Simulation summary

## indium zinc oxide (amorphous, 1 In per 5 Zn), Zn atom (bonded to 4 O; to 5 O without the defect; 3.75 Å from the defect) at an O vacancy with one H 4.0 Å away (charge -1; as H on metal; the missing O was bonded to 4 Zn; the metals nearest to the vacant site are In at 1.9 Å, Zn at 2.0 Å, Zn at 2.0 Å, Zn at 2.0 Å and In at 3.2 Å)
LAK on r2SCAN geometries results
remark: such values missed their lab check; a learned potential made the glass; it may ionize in a larger cell; metals trap two of the electrons, and in HSE06 such forms are almost never as stable as charge +1
QCC C_Q for Zn-67: 20.7 MHz

## gallium zinc oxide (amorphous, 1 Ga per 2 Zn), Zn atom (bonded to 4 O; 3.95 Å from the defect) at an O vacancy (charge +2; the missing O was bonded to 1 Ga and 2 Zn; nearest metals Zn at 1.7 Å, Ga at 2.6 Å, Zn at 3.1 Å, Zn at 3.2 Å and Ga at 3.3 Å)
HSE06 on r2SCAN geometries results
remark: such values missed their lab check; a learned potential made the glass
QCC C_Q for Zn-67: 48.5 MHz

## amorphous phase of InGaZnO₄ (3 K/ps quench), Zn atom (bonded to 5 O; 2.92 Å from the defect) at an O vacancy with one H 2.1 Å away (charge -1; as H on metal; the missing O was bonded to 2 In, 1 Ga and 1 Zn; the metals nearest to the vacant site are In at 1.3 Å, In at 2.1 Å, Ga at 2.3 Å, Zn at 2.7 Å and Ga at 3.4 Å)
HSE06 on r2SCAN geometries results
remark: such values missed their lab check; a learned potential made the glass; metals trap two of the electrons, and in HSE06 such forms are almost never as stable as charge +1
QCC C_Q for Zn-67: -27.3 MHz

## amorphous oxide with a metal composition of In:Ga:Zn = 3:1:2, Zn atom (bonded to 4 O; 3.64 Å from the defect) at an O vacancy (charge +2; the missing O was bonded to 2 In, 1 Ga and 1 Zn; nearest metals In at 2.0 Å, Ga at 2.1 Å, In at 2.6 Å, Zn at 2.8 Å and Zn at 3.2 Å)
LAK on r2SCAN geometries results
remark: such values missed their lab check; a learned potential made the glass; includes a lasting rearrangement of the glass; the sign means little, as η is near 1
QCC C_Q for Zn-67: 27.4 MHz

## amorphous oxide with a metal composition of In:Ga:Zn = 2:1:3, Zn atom (bonded to 5 O at 1.95 to 2.43 Å), quenched structure 7, no defects
r2SCAN meta-GGA results
remark: such values missed their lab check; a learned potential made the glass
QCC C_Q for Zn-67: -29.5 MHz
EFG asymmetry parameter η: 0.30

## amorphous In-Zn oxide (In:Zn = 1:2), Zn atom (bonded to 4 O; 3.20 Å from the defect) at an O vacancy holding one H (charge -1; as H on metal; the missing O was bonded to 4 Zn; nearest metals Zn at 1.7 Å, Zn at 1.8 Å, Zn at 2.3 Å, Zn at 3.2 Å and Zn at 3.4 Å)
LAK on r2SCAN geometries results
remark: such values missed their lab check; a learned potential made the glass; it may ionize in a larger cell; metals trap two of the electrons, and in HSE06 such forms are almost never as stable as charge +1; includes a lasting rearrangement of the glass
QCC C_Q for Zn-67: -16.2 MHz

## amorphous oxide with a metal composition of In:Ga:Zn = 4:1:1, Zn atom (bonded to 4 O; 3.46 Å from the defect) at an O vacancy (charge +2; the missing O was bonded to 2 In, 1 Ga and 1 Zn; nearest metals Zn at 2.2 Å, Ga at 2.3 Å, In at 2.5 Å, In at 2.5 Å and Ga at 3.2 Å)
LAK on r2SCAN geometries results
remark: such values missed their lab check; a learned potential made the glass; includes a lasting rearrangement of the glass
QCC C_Q for Zn-67: -13.4 MHz

## indium zinc oxide (amorphous, 1 In per 3 Zn), Zn atom (bonded to 5 O at 1.93 to 2.22 Å), quenched structure 5, no defects
HSE06 on r2SCAN geometries results
remark: such values missed their lab check; a learned potential made the glass
QCC C_Q for Zn-67: 16.0 MHz

## amorphous oxide with a metal composition of In:Ga:Zn = 1:4:1, Zn atom (bonded to 5 O at 1.94 to 2.39 Å), quenched structure 8, no defects
r2SCAN meta-GGA results
remark: such values missed their lab check; a learned potential made the glass
QCC C_Q for Zn-67: -17.5 MHz
EFG asymmetry parameter η: 0.39

## amorphous oxide with a metal composition of In:Ga:Zn = 2:3:1, Zn atom (neighbours O at 1.85, 1.96 and 2.04 Å; H at 1.65 Å; nearest metal Zn at 2.68 Å; 1.65 Å from the defect) at an O vacancy holding one H (charge +1; as H on metal; the missing O was bonded to 1 In, 1 Ga and 2 Zn; nearest metals Zn at 1.9 Å, Zn at 2.0 Å, Ga at 2.1 Å, In at 2.4 Å and In at 3.3 Å)
LAK on r2SCAN geometries results
remark: such values missed their lab check; a learned potential made the glass
QCC C_Q for Zn-67: -23.8 MHz
EFG asymmetry parameter η: 0.67

## amorphous Ga-Zn oxide (Ga:Zn = 1:5), Zn atom (bonded to 4 O; 2.94 Å from the defect) at interstitial H (charge -1; as a hydroxyl; nearest metals Zn at 2.4 Å, Ga at 2.4 Å, Zn at 2.5 Å, Zn at 2.7 Å and Zn at 2.7 Å)
r2SCAN meta-GGA results
remark: such values missed their lab check; a learned potential made the glass; metals trap two of the electrons, and in HSE06 such forms are almost never as stable as charge +1; includes a lasting rearrangement of the glass
QCC C_Q for Zn-67: 31.8 MHz
EFG asymmetry parameter η: 0.31

## amorphous oxide with a metal composition of In:Ga:Zn = 5:1:6, Zn atom (bonded to 4 O; 3.66 Å from the defect) at an O vacancy (charge 0; the missing O was bonded to 3 In and 1 Zn; nearest metals Zn at 1.6 Å, In at 2.1 Å, In at 2.3 Å, In at 2.8 Å and In at 2.9 Å)
LAK on r2SCAN geometries results
remark: such values missed their lab check; a learned potential made the glass; the sign means little, as η is near 1
QCC C_Q for Zn-67: -17.7 MHz